At the r²SCAN level, substitutional zinc on the palladium site in NbPd₂ [No. 71] (1-in-18 replacement) shows a lattice constant a of 2.821 Å, a lattice constant b of 3.942 Å, a lattice constant c of 8.394 Å, a mean distance from the doped site to its 12 nearest neighbours of 2.796 Å and a change in volume per atom of -0.135 %.